According to r²SCAN, the Mn-Al compound MnAl (space group P4/mmm) has a magnetization M of 1.6 μB per atom.
According to PBEsol, Zn2SbTe (space group Amm2) has a volume of 22 A^3/atom.
According to HSE06+BSE, InAl2N3 (space group Cmc21) has an index of refraction at 589 nm (excitons included) of 2.372.
At the Stillinger-Weber (force field) level, Hg3ZnTe4 (space group Pm) (-1.2% uniaxial strain along [100]) shows a total energy per atom referenced to zero strain of 0.727 meV/atom and a longitudinal stress in uniaxial tension (+) or compression (−) of -0.585 GPa.
According to HSE06, Ba2La2O2S3 (space group C2/m) has a calculated energy gap of 3.3 eV.
According to PBEsol, BaSr7Ge16 (space group Pm) (on the lattice of BaSr7Si16) has an average distance from each atom to its closest neighbor of 2.755 Å and an average Ge-site bond length (3 nearest neighbors) of 2.557 Å.
According to PBEsol, Sr2NiAuN (strontium nickel gold nitride) (space group P4/mmm) has a density of states N(E) averaged over approximately E_F ± 0.2 eV of 0.475 states/eV per atom, an isotropic shear modulus μ (Hill approximation) of 38.05 GPa, a Hill Young's modulus E_H of 97.47 GPa, a C11 of 125.8 GPa, a C12 of 28.00 GPa and a C13 of 38.22 GPa.
According to PET-OMat-S+D3(BJ) (machine-learned potential), SrCa2P2 (strontium calcium phosphide) (space group P-3m1) has a maximum phonon frequency at Γ (simulation cell) of 270.5 cm-1.
According to LDA, Co3Ge (cobalt germanide) (space group Pm-3m) (remark: doubtful) has a frequency of the lowest Γ-point optical mode (negative values denote imaginary frequencies) of 177.8 cm-1.
According to r²SCAN, ordered AgInSe0.5S0.5Te (space group P1) has a m_e* of 0.08 m0.
According to vdW-DF3-opt1, Al2Ga2P2NSb (space group Pmm2) has a formation energy of -0.4 eV per atom.
At the HISS level, the Co-In compound CoIn (space group Pm-3m) shows a calculated energy gap of 0.0 eV.
According to HSE06, the Hf-Au-Ga compound HfAu6Ga (space group P4/mmm) (remark: doubtful: it includes the strain energy of another functional's geometry) has a formation energy of -0.2 eV per atom.
At the PBEsol level, LaAgSi2 (lanthanum silver silicide) (space group Cmcm) shows a frequency of the lowest Γ-point optical mode (negative values denote imaginary frequencies) of 90.64 cm-1.
According to PBEsol, Ba3SnTe4 (barium tin telluride) (space group Pm-3m) has a bulk elastic modulus of 34 GPa.
At the PET-OMAD-S+D3(BJ) (machine-learned potential) level, Mg3AlGaSe6 (magnesium aluminum gallium selenide) (space group R3m) (+3% uniaxial strain along [1-100]) (remark: without LO-TO splitting) shows a highest phonon wavenumber at q = 0 (without LO–TO splitting) of 363 cm-1.
At the HSE06 level, Ge5Si (space group I-4m2) shows a calculated energy gap of 1.1 eV.
At the r2SCAN+D3(BJ)-ATM+SOC level, Ga7P5As2 (space group R3m) shows a volume of 21 A^3/atom.
At the r²SCAN level, TaW2MoAs4 (tantalum tungsten molybdenum arsenide) (space group Pmm2) (on the lattice of TaW2MoP4) shows an electron-phonon coupling parameter of 0.276 and an electronic MFP λ_e (T = 300 K) of 8.348 nm.
At the HSE06 level, SnZrGe2O7 (space group C2) shows a frequency of the lowest Γ-point optical mode (negative values denote imaginary frequencies) of -37.30 cm-1.
At the HSEsol level, Tl2CaF4 (thallium calcium fluoride) (space group I4/mmm) shows a m_e* of 0.50 m0.
At the HSE06 level, ordered Ba0.5Sr1.5SnTe3 (space group Cm) shows a calculated energy gap of 1.9 eV.
According to rSCAN, Rh2CuSi (rhodium copper silicide) (space group P4/mmm) has a density of states N(E) averaged over approximately E_F ± 0.2 eV of 0.383 states/eV per atom and an average v_F of 4.941 10⁵ m/s.
According to LDA, 1T-TiTe2 has a density of states N(E) averaged over approximately E_F ± 0.2 eV of 0.513 states/eV per atom and an average v_F of 3.945 10⁵ m/s.